First-principles data

r²SCAN+rVV10 gives a surface O atom (bonded to 3 La; 1.0 Å below the adsorbate-free surface's top heavy atom) beside the adsorbed product of the step O-H* + ZnEt2 → O-ZnEt* + C2H6 on hydroxylated hexagonal La2O3(0001), with 10.0 OH per nm² (coverage 0.83 per nm²) (remark: one of several forms of this termination; the surface is metastable, as it has a lower form; the product may have lower forms) an O-La bond length (min) of 2.28 angstrom and a maximum bond distance r_max(O–La) of 2.37 angstrom.